- LiSbTe<sub>2</sub> (space group #113), Te-site Se, sublattice concentration 1/16: LDA calculated gap between filled and empty levels 0.000 eV